CH3CH(CH3)OH* → CH3C(CH3)OH* + H* on Mo(110) already carrying 1.8 × 10¹⁴ CH2CHCHCH2/cm², 1.12 nm² cell | RPBE//rev-vdW-DF2 (remark: the layer has a lower arrangement that the search missed; the reactant is unbound in this method, so this means little) | activation energy from the adsorbed reactant 1.15 eV
RuH2(PF3)4* → RuH(PF3)4* + H* on Ru(0001) already carrying 5.7 × 10¹⁴ CO/cm², 1.59 nm² cell | RPBE//rev-vdW-DF2 (remark: it may split as it lands; the reactant is unbound in this method, so this means little) | activation energy from the adsorbed reactant 0.16 eV
H loss from cyclo[CCH(O)CH2CH2CCHCH2CH2]* to the surface, giving cyclo[CCCH2CH2CCH(O)CH2CH2]* + H*, on Ir(100) | RPBE//rev-vdW-DF2 | activation energy from the adsorbed reactant 0.27 eV
surface reaction CH3C(CH3)O_ads → CH3C(CH2)O_ads + H_ads on single-crystal W(110) | RPBE//rev-vdW-DF2 | activation energy from the adsorbed reactant 0.54 eV | TS energy vs. gas-phase reactant -0.20 eV
the reaction H2* → 2 H* on Ni/Si-terminated NiSi(111) precovered with 6.9 Cl per nm², 1.16 nm² cell | r2SCAN+rVV10//rev-vdW-DF2 (remark: the same calculation in rev-vdW-DF2 missed its lab check on clean surfaces' barriers; DFT didn't follow the whole path) | activation energy from the adsorbed reactant 0.49 eV | TS energy vs. gas-phase reactant 0.42 eV
CH3NCH* → CH2NCH* + H* on η2-CuAl(001) (Al/Cu-terminated, axis convention b < c < a) | RPBE//rev-vdW-DF2 (remark: the barrier may be too low, as DFT didn't follow the whole path) | activation energy from the adsorbed reactant 1.32 eV
surface reaction Al(CH3)2Cl(ads) → Al(CH3)2(ads) + Cl(ads) on Al/Ni-terminated NiAl(110) initially covered with CO at 8.5 per nm², 0.94 nm² cell | RPBE//rev-vdW-DF2 (remark: the saddle has no imaginary mode on a rigid slab; the reactant is unbound in this method, so this means little) | activation energy from the adsorbed reactant 0.28 eV
reaction Ru(Me-amd)(CO)2* → Ru(CO)2* + Me-amd* on Al/Ru-terminated RuAl(110), Me-amd: N,N'-dimethylacetamidinate | r2SCAN+rVV10//rev-vdW-DF2 (remark: the same calculation in rev-vdW-DF2 missed its lab check; only an estimate, as no saddle converged; the slab's lower magnetic state isn't used) | activation energy from the adsorbed reactant 0.82 eV